RhPd(110) (P4/mmm), 5.8 Å thick film by DFT-PBE -> DOS within ~0.2 eV of E_F 1.923 states/eV per atom
α-ZrSi(010), 5.7 Å thick film by DFT-PBE -> DOS within ~0.2 eV of E_F 0.421 states/eV per atom
BaCr2As2(101) (I4/mmm), 11.5 Å thick film by DFT-PBEsol (remark: not the ground state) -> DOS within ~0.2 eV of E_F 0.760 states/eV per atom, spin polarization ratio near the Fermi energy -6.11 %, maximum site-projected spin moment 3.103 μ_B
NiAuSn2(11-20) (P-3m1), 6.3 Å thick film by DFT (r2SCAN) -> DOS within ~0.2 eV of E_F 0.544 states/eV per atom
FeNbSe4 (Cm), nanosheet, 2 layers thick by PBE+D3(BJ) (remark: doubtful) -> DOS within ~0.2 eV of E_F 0.291 states/eV per atom
Ni2SbAs(11-20) (P-6m2), 5.6 Å thick film by DFT (LDA) (remark: doubtful) -> DOS within ~0.2 eV of E_F 0.729 states/eV per atom
PdTe2(10-10) (P-3m1), 7.1 Å thick film by DFT-PBE -> DOS within ~0.2 eV of E_F 0.255 states/eV per atom
V2AlC MAX phase(10-10) (P63/mmc), 12.6 Å thick film by DFT-PBE -> DOS within ~0.2 eV of E_F 0.762 states/eV per atom